Crystal & Symmetry & Method & Elastic Debye temperature [K] \\
\hline
N₂OZr₂ & No. 139 & SevenNet-l3i5 (machine-learned potential) & 356.0 \\